Computed values

orthorhombic Cd(HCO2)(OH) (Pmn2_1, #31) was studied in r²SCAN (remark: without LO-TO splitting), where its maximum zone-center phonon frequency (no LO-TO splitting) equals 3555 1/cm.
Within r²SCAN, orthorhombic K2PdC2 (Immm, #71) (gap: HSE06, wavelength: 589, thickness: 500) is found to have a theoretical Kane parameter Ep for the transition across the lowest direct bandgap of 2.05 eV.
cubic Li2MgBi (Fm-3m, #225) was studied in r2SCAN+rVV10, where its density ρ equals 4.98 g/cc, its E_compound − E_competing phases equals 155 meV per atom, its energy of cohesion equals 2.25 eV per atom and its N(EF) equals 0.32 per eV per atom.
Within r2SCAN, of the electrons alone, at long wavelengths, orthorhombic RaHfS3 (Pnma, #62) is found to have a birefringence Δn of 0.226 and an index of refraction of 2.494.